DFT results

low-density amorphous structure of InGaZnO$_{4}$ at 4.75 grams per cubic centimetre, O atom (of those within 4 Å) whose 1s level changes most at an O vacancy holding two H (charge 0)
functional: HSE06 ΔSCF on r2SCAN geometries
remark: not checked against measurements; a learned potential made the glass
mean O 1s binding energy of 8 sites minus that of all O atoms in the defect-free film: -0.06 eV
E$_{b}$(O 1s, lowest of 8 sites) − E$_{b}$(O 1s, defect-free film mean): -0.59 eV
shift in O 1s core-electron binding energy (ΔCEBE) from the O average of the film without defects, maximum of 8 sites: 0.63 eV
1σ of the O 1s CLS (N = 8 sites): 0.37 eV

(101) surface of α-cristobalite SiO$_{2}$ with a single-silanol density of 4.9 nm⁻², O atom (in C6H19HfInN3O2; bonded to H and In; accepting an H bond from O) of the adsorbed product of the step In-O-H* + Hf(NMe2)4 → In-O-Hf(NMe2)3* + HNMe2 (earlier: InMe3 binds at O-H and loses Me as CH4, then H2O replaces the grafted group's Me with OH, releasing CH4 (twice)), areal coverage of 0.61 per square nanometer
functional: r2SCAN ΔSCF on r2SCAN+rVV10 geometries
remark: not checked against measurements; the product may have lower forms
O 1s CLS relative to O coordinated to 2 H in an isolated H$_{2}$O molecule: -2.60 eV
O 1s XPS shift due to initial-state effects, relative to O with 2 bonded H neighbors in H$_{2}$O vapor: 0.20 eV
final-state relaxation contribution to the O 1s chemical shift from oxygen bonded to 2 hydrogen atoms in the free H$_{2}$O molecule: -2.80 eV